First-principles data

Calculations on In2Se5 [Cc] with r2SCAN+rVV10 yield a total magnetic moment per atom of 0.00 μ_B/atom.
With DFT-r2SCAN, we obtain for BCoMo [Pnma, no. 62] a particle elongation (Gibbs–Wulff construction) of 1.03, a particle flatness (Wulff model) of 1, an area fraction of the dominant facet family in the Wulff shape of 35 %, a mean surface energy of the equilibrium morphology of 3.40 J m⁻², a formation energy of a 5 nm nanoparticle of -0.108 eV per atom and a sphericity of the Wulff shape of 0.95.
With DFT-r2SCAN, we obtain for Cᵢ in GeMn₃Sn₂ [P6/mmm, no. 191] a binding energy of a single interstitial C atom of -2.65 eV, an excess volume of the cell with one added C atom over the pristine cell of 12.0 Å3 and a net cell magnetic moment change ΔM for one added C atom of -0.12 Bohr magnetons.
Calculations on Ag₂CdS₂SiTe₂ [C2, no. 5] with G₀W₀@r2SCAN (with r2SCAN's spin-orbit coupling added) yield a computed difference between the direct and fundamental band gaps (G0W0+SOC) of 0.02 eV.
Calculations on V_O in KO₂Sm [R3̄m, no. 166] with the study of a defect (r2SCAN, against HSE06's band edges) yield an O vacancy formation energy under O-poor conditions with the Fermi level at mid-gap of 0.72 eV.
With r2SCAN+U ΔSCF, scaled to measurement, we obtain for Al₆O₁₂Sr₄Te sodalite an estimated position of the lowest-energy 4f–5d absorption of trivalent cerium of 3.65 eV.
With DFT-r2SCAN, we obtain for interstitial Se in Mg2As2O7·2H2O [P21/c] an excess volume of the cell with one added Se atom over the pristine cell of 25.5 Å3 and a net cell magnetic moment change ΔM for one added Se atom of 0.00 Bohr magnetons.
With DFT-r2SCAN, we obtain for the (111) surface of CoNi6Al [P4/mmm] a surface energy γ of 2.40 J m⁻².
With DFT-r2SCAN, we obtain for Zn15OsO16 [P1] a total magnetic moment per atom of 0.12 μ_B/atom.
With r2SCAN, against HSE06's band edges, we obtain for interstitial Mn in Sr3CaO4 [Pm-3m] a donor depth below E_c of 0.73 eV, an acceptor ionisation energy (E_A − E_V) of 4.81 eV and a depth of the defect's deepest level from the nearer band edge of 1.54 eV.
With the study of a defect (r2SCAN, against HSE06's band edges), we obtain for interstitial Li in SrZn2O3 [Immm] a defect formation energy at mid-gap under the most favorable growth conditions of 1.15 eV and an energy to form the interstitial from its elemental reservoir at a mid-gap Fermi level of -0.24 eV.
With DFT-r2SCAN, we obtain for BaRh₃Si₂ [Imma, no. 74] a formation energy from the elements of -0.88 eV per atom.